DFT results

PtRaBr3Cl3 (Cm, no. 8) by PET-MAD-S 1.6 (machine-learned potential) -> highest zone-centre vibration of the computed cell 287.6 cm⁻¹, energy of mixing from RaPtCl6 and RaPtBr6 in the R-3m structure 8.844 meV/atom
NiPd3Se4 (P42/m, no. 84), neutral V_Se, supercell size: 32 atoms by PBEsol (remark: doubtful: the average over energy may be far from the value at the Fermi level itself, and can even change the other way) -> density of states within about 0.4 eV of the Fermi level 0.385 states/eV per atom
Mg2SiO4 (Fd-3m, no. 227), Zr_Mg, 1 in every 8 substituted by HSE06 -> theoretical widest gap near the Fermi level 4.793 eV, theoretical gap between filled and empty levels 1.768 eV [observed: undoped Mg2SiO4 (forsterite, Pnma): optical gap = 7.5 eV (single crystal, onset of absorption, possibly excitonic, band gap may be higher, optical transmission)]
ZnCa5O6 (C2/m, no. 12) by PBEsol0 -> theoretical widest gap near the Fermi level 5.774 eV, theoretical gap between filled and empty levels 5.774 eV
NiPtHf2Si2 (R3m, no. 160) by HSE06 (remark: doubtful) -> mean electron effective mass 0.98 electron masses
MnCa5P4 (Cm, no. 8), (010) facet, film thickness 4.0 Å by HSE06 (remark: not the ground state) -> largest spin moment on one atom 4.294 μB
SnInNi3Se2 (R-3m, no. 166) by r2SCAN+SOC -> density of states within about 0.4 eV of the Fermi level 0.485 states/eV per atom
Al6Ni2Co3Rh (Fmmm, no. 69), Ag_Ni, 1 in every 4 substituted by v2-sregTM -> density of states within about 0.4 eV of the Fermi level 0.370 states/eV per atom, spin polarisation near the Fermi level 7.59 %, net spin moment of the cell 5.76 μB, largest spin moment on one atom 1.013 μB
CoN2O2I (Pnma), C substituting for N (site 1 of 2), 1 in 16 by HSE06+D3(BJ) -> net spin moment of the cell 1 μB
PtHfGe (P31m, no. 157), Co_Pt, 1 in every 9 substituted by HSE06 (remark: doubtful: the cells may differ in a second way, such as a distortion that only some of them made, so their differences needn't come from the stated change) -> density of states within about 0.4 eV of the Fermi level 0.281 states/eV per atom
Zn5CdS5Se (Cm, no. 8), neutral V_S (site 4 of 5), supercell size: 36 atoms by ωB97X -> theoretical widest gap near the Fermi level 6.656 eV, theoretical gap between filled and empty levels 6.656 eV
ordered Cs0.75K0.25AcCl4 (R-3m, no. 166) by PET-MAD-S 1.6 (machine-learned potential) -> transverse speed of sound in a polycrystal 1.444 km/s, elastic Debye temperature 149.9 K
InScSe2 (R3m, no. 160) by PBEsol -> density of states within about 0.4 eV of the Fermi level 0.181 states/eV per atom
LiReO3 (R3c), (11-20) surface, 7.6 Å film by r2SCAN -> surface energy 1.28 J/m²
K3BAs2 (C2/c, no. 15) by PET-OMat-S+D3(BJ) (machine-learned potential) -> volume 30.1 Å³ per atom
CdI2-type PtO2 by r2SCAN+rVV10 -> lattice constant a 3.134 Å, lattice constant c 4.013 Å, density 11.04 g/cm³, mean distance to the nearest neighbour 2.035 Å, mean distance from Pt to its 6 nearest neighbours 2.035 Å [observed: a = 3.08, c = 4.19 Å (hexagonal), density = 10.2 g/cm³]
SrCaSnO4 (Cmcm) by SevenNet-l3i5 (machine-learned potential) (remark: doubtful: the cell and its end members may not have kept one structure) -> energy of mixing from Sr2SnO4 and Ca2SnO4 in the I4/mmm structure 9.060 meV/atom
InMnAgTe3 (P1, no. 1) by mBEEF -> largest spin moment on one atom 4.381 μB
Rb2TeCl6 (I4/m), Ga substituting for Te, 1 in 4 by r2SCAN -> lattice constant a 7.184 Å, lattice constant c 10.21 Å, mean distance from the doped site to its 6 nearest neighbours 2.384 Å, change in volume per atom -3.436 %
AgZr2S4 (I41/amd, no. 141), neutral V_Zr, supercell size: 28 atoms by GFN1-xTB (tight binding) -> density of states within about 0.4 eV of the Fermi level 0.331 states/eV per atom
MoHfN2 (P312, no. 149), In_Mo (site 3 of 3), 1 in every 9 substituted by v2-sregTM -> density of states within about 0.4 eV of the Fermi level 0.334 states/eV per atom
RbMgIrCl6 (P312) by HSE06 -> lattice constant a 6.326 Å, lattice constant c 7.459 Å, density 3.306 g/cm³, mean distance to the nearest neighbour 2.475 Å, shortest distance between two atoms 2.351 Å
CdHgTe2 (P3m1) by LDA -> theoretical gap between filled and empty levels 0.000 eV
AgCsBr2 (P4/nmm, no. 129), (100) facet, film thickness 10.4 Å by LDA -> ionization potential 5.61 eV
OsHBr4Cl2 (P-1, no. 2) by HSE06+D3 -> density 4.240 g/cm³, mean distance to the nearest neighbour 2.094 Å, lattice constant a 6.479 Å, lattice constant b 6.479 Å, lattice constant c 6.733 Å, mean distance from Br to its nearest neighbour 2.060 Å
ordered CdS0.875Se0.125 (Pmm2, no. 25), Cu_Cd (site 2 of 6), 1 in every 16 substituted by PBEsol+DMFT -> largest lasting moment of a d shell in the paramagnet 0.007 μB, largest instantaneous moment of a d shell 0.191 μB
ordered Sn0.5Ge0.25Si0.25O2 (P2/m, no. 10) by PBEsol -> lattice constant a 4.543 Å, lattice constant b 3.006 Å, lattice constant c 9.101 Å
Zn5HgSe6 (P1) by r2SCAN+D3(BJ) (remark: doubtful: the cell and its end members may not have kept one structure) -> energy of mixing from HgSe and ZnSe in the P3221 structure 22.75 meV/atom
Sr3Ca5 (Cmmm), Y substituting for Sr (next to 10 Ca and 2 Sr), 16.7% Y by LDA -> density of states within about 0.4 eV of the Fermi level 1.454 states/eV per atom
LiSeAsS (Cm), (010) surface, 10.6 Å film by optB88-vdW -> electron affinity 4.29 eV
Pd6Ge2As (P-62m, no. 189), (10-10) facet, film thickness 11.9 Å by r2SCAN+rVV10 -> theoretical band gap 0.00 eV
Al2AgCo (I-4m2, no. 119) by SOGGA -> density of states within about 0.4 eV of the Fermi level 0.490 states/eV per atom